Computed values

Within r2SCAN, In2SnO5 [Pnma] (T = 300 K) is found to have a cubic forces at classical thermal displacements percent of harmonic of 14, a four phonon percent of heat carrying phonons scattering of 17 and a tunnelling percent of conductivity of 32.

rhombohedral NdOF (T = 600 K) was studied in r2SCAN, where its cubic forces at classical thermal displacements percent of harmonic equals 22, its four phonon percent of heat carrying phonons scattering equals 9 and its tunnelling percent of conductivity equals 9.

Within r²SCAN+rVV10, In2AlSb3 [I-4m2] (T = 300 K) is found to have a cubic forces at classical thermal displacements percent of harmonic of 18, a four phonon percent of heat carrying phonons scattering of 21 and a tunnelling percent of conductivity of 1.

Within r2SCAN, LiInP2O7 [P21] (at 600 K) is found to have a cubic forces at classical thermal displacements percent of harmonic of 19, a four phonon percent of heat carrying phonons scattering of 37 and a tunnelling percent of conductivity of 35.

CsGdZnSe3 [Cmcm] (T = 600 K) was studied in r²SCAN+rVV10, where its cubic forces at classical thermal displacements percent of harmonic equals 30, its four phonon percent of heat carrying phonons scattering equals 21 and its tunnelling percent of conductivity equals 15.

Al2AsP [I-42d] (T = 600 K) was studied in r2SCAN, where its cubic forces at classical thermal displacements percent of harmonic equals 22, its four phonon percent of heat carrying phonons scattering equals 12 and its tunnelling percent of conductivity equals 1.

Within r²SCAN+rVV10, Sr2Hf3S8 [C2/m] (T = 600 K) is found to have a cubic forces at classical thermal displacements percent of harmonic of 26, a four phonon percent of heat carrying phonons scattering of 11 and a tunnelling percent of conductivity of 13.

BaGa2Te2S2 [Cccm] (T = 600 K) was studied in r²SCAN+rVV10, where its cubic forces at classical thermal displacements percent of harmonic equals 27, its four phonon percent of heat carrying phonons scattering equals 20 and its tunnelling percent of conductivity equals 16.

Sr2TiIrO6 [C2/m] (T = 600 K) was studied in r2SCAN, where its cubic forces at classical thermal displacements percent of harmonic equals 20, its four phonon percent of heat carrying phonons scattering equals 25 and its tunnelling percent of conductivity equals 25.

antifluorite Ca2Si (T = 600 K) was studied in r2SCAN, where its cubic forces at classical thermal displacements percent of harmonic equals 26, its four phonon percent of heat carrying phonons scattering equals 10 and its tunnelling percent of conductivity equals 5.

Within r2SCAN, KBiP2S6 [P21] (at 300 K) is found to have a cubic forces at classical thermal displacements percent of harmonic of 16, a four phonon percent of heat carrying phonons scattering of 12 and a tunnelling percent of conductivity of 28.

MgMnN2 [R-3m] (T = 600 K) was studied in r2SCAN, where its cubic forces at classical thermal displacements percent of harmonic equals 17, its four phonon percent of heat carrying phonons scattering equals 9 and its tunnelling percent of conductivity equals 3.

CsZn4As3 [P4/mmm] (T = 300 K) was studied in r2SCAN, where its cubic forces at classical thermal displacements percent of harmonic equals 27, its four phonon percent of heat carrying phonons scattering equals 16 and its tunnelling percent of conductivity equals 10.

MnGe2O6 [P42/mnm] (T = 600 K) was studied in r²SCAN+U, where its cubic forces at classical thermal displacements percent of harmonic equals 16, its four phonon percent of heat carrying phonons scattering equals 6 and its tunnelling percent of conductivity equals 5.

Mg3CdO4 [Pmn21] (at 300 K) was studied in r2SCAN, where its cubic forces at classical thermal displacements percent of harmonic equals 19, its four phonon percent of heat carrying phonons scattering equals 6 and its tunnelling percent of conductivity equals 1.

B2 PdCu (T = 300 K) was studied in r2SCAN, where its cubic forces at classical thermal displacements percent of harmonic equals 20, its four phonon percent of heat carrying phonons scattering equals 9 and its tunnelling percent of conductivity equals 2.

Dy2Be2GeO7 [P-421m] (at 300 K) was studied in r2SCAN, where its cubic forces at classical thermal displacements percent of harmonic equals 15, its four phonon percent of heat carrying phonons scattering equals 9 and its tunnelling percent of conductivity equals 8.

TaPd2 [Immm] (T = 600 K) was studied in r2SCAN, where its cubic forces at classical thermal displacements percent of harmonic equals 21, its four phonon percent of heat carrying phonons scattering equals 14 and its tunnelling percent of conductivity equals 3.

Within r²SCAN+U, Ni5O8 [C2/m] (T = 300 K) is found to have a cubic forces at classical thermal displacements percent of harmonic of 13, a four phonon percent of heat carrying phonons scattering of 3 and a tunnelling percent of conductivity of 1.

Within r²SCAN+U, Mg2Mn2Ta2O9 [P-3c1] (T = 300 K) is found to have a cubic forces at classical thermal displacements percent of harmonic of 16, a four phonon percent of heat carrying phonons scattering of 6 and a tunnelling percent of conductivity of 9.

brownmillerite-type Ca2MnGaO5 [Pnma] (T = 300 K) was studied in r²SCAN+U, where its cubic forces at classical thermal displacements percent of harmonic equals 18, its four phonon percent of heat carrying phonons scattering equals 7 and its tunnelling percent of conductivity equals 21.

Within r2SCAN, Ni2B [I4/mcm] (T = 600 K) is found to have a cubic forces at classical thermal displacements percent of harmonic of 23, a four phonon percent of heat carrying phonons scattering of 17 and a tunnelling percent of conductivity of 4.

Er2CuB4O10 [P21/c] (T = 600 K) was studied in r2SCAN, where its cubic forces at classical thermal displacements percent of harmonic equals 16, its four phonon percent of heat carrying phonons scattering equals 8 and its tunnelling percent of conductivity equals 23.

Y2Ge2O7 [P43212] (T = 300 K) was studied in r2SCAN, where its cubic forces at classical thermal displacements percent of harmonic equals 15, its four phonon percent of heat carrying phonons scattering equals 9 and its tunnelling percent of conductivity equals 14.